NaY₂AgSe₄ [No. 10], neutral Ag vacancy defect, 32-atom supercell, referenced to the pure elements by HSE (remark: doubtful: it includes the strain energy of another functional's geometry) => formation energy 1.3 eV
Li2CdSiTe4 [I-42m] by r²SCAN (remark: doubtful) => hole mass (harmonic mean over directions) 0.985 m_e
YSc₄ (110) surface [No. 87], 15.5 Å thick layer by r²SCAN => mean distance to the nearest neighbour 3.219 Å, distance between the film's outermost nuclei 14.45 Å, shortest distance between two atoms 3.122 Å
GeSi₁₁ [No. 146], Al-for-Ge substitution, 1 out of 4 by GGA-PBEsol (remark: doubtful) => substitution energy 0.8 eV
NiAl₅, film with its surfaces parallel to the (110) planes, ca. 8 Å thick by r²SCAN => work function 4.5 eV
Ba₃In₂Bi₄ (010) surface [No. 12], 4.9 Å thick layer by optB88-vdW => density of states within about 0.2 eV of the Fermi level 0.390 states/eV per atom
PdIn2 [I4/mcm], neutral Pd interstitial, 24-atom cell by r2SCAN+SOC => density of states within about 0.4 eV of the Fermi level 0.392 states/eV per atom
CaScTaIr2 [I-4m2], (100) surface, 6.5 Å film by HSE => density of states within about 0.2 eV of the Fermi level 0.590 states/eV per atom
Pb₄TeSO₁₀ [No. 8] by GGA-PBEsol => formation energy -1.2 eV/atom
Pb₂BiBr [No. 166] by r²SCAN => volume 35 Å³/atom
Ca₅Ge₃O₁₁ [No. 2], Ga-for-Ge substitution (site 2 of 3), 1 out of 6 by GGA-PBEsol => substitution energy 2.4 eV
Pt2Cu3 [P42/m], neutral Cu vacancy (next to 6 Cu and 6 Pt), 40-atom cell, Cu-rich by MACE-MPA-0 (machine-learned potential) => formation energy 1.4 eV
vanadium diselenide [No. 64] by rVV10 => volume 21 Å³/atom
ScRuGa [No. 189], neutral Sc vacancy defect, 27-atom supercell, referenced to the pure elements by r2SCAN+SOC (remark: doubtful: it includes the strain energy of another functional's geometry) => formation energy 3.5 eV
LiPdH [P4/mmm], (110) surface, 15.6 Å film by WC (remark: doubtful: it includes the strain energy of another functional's geometry) => surface energy 1.2 J/m2
K₂CdSiTe₄ (100) surface [No. 121], 8.5 Å thick layer by HSE => surface energy 0.2 J/m2
Mg₃Pb₃Cu₄In₄ [No. 12] by r²SCAN => density of states within about 0.4 eV of the Fermi level 0.310 states/eV per atom
Sr2CaTaO6 [P21/c], Y substituting for Ca, 1 in 4 by r²SCAN => substitution energy -4.3 eV
CoSb2F12 [P-1], sheet, 1 layer by GAM => ionization potential 7.9 eV
SrLaNiO₄ [No. 63], Zr-for-La substitution, 1 out of 4 by BLYP => density of states within about 0.4 eV of the Fermi level 0.217 states/eV per atom, spin polarisation near the Fermi level -2.33 %, net spin moment of the cell 3.938 μB, largest spin moment on one atom 1.125 μB
ordered BaPd₃Ga₀.₅Al₀.₅ (112̄0) surface [No. 148], 6.6 Å thick layer by HSE => work function 3.5 eV
LaNi2Al5 [Immm], Zn substituting for Ni, 1 in 8 by r²SCAN => substitution energy 1.3 eV
Mg5La2Y [C2/m], Zr substituting for Y, 1 in 4 by GGA-PBEsol => lattice constant a 7.229 Å, lattice constant b 7.235 Å, lattice constant c 8.885 Å, mean distance from the doped site to its 8 nearest neighbours 3.048 Å, change in volume per atom -1.580 %
Hf₃Co [No. 63], neutral Co vacancy defect, 24-site supercell, μ_Co at the Co-rich limit by MACE-MPA-0 (machine-learned potential) => formation energy 1.7 eV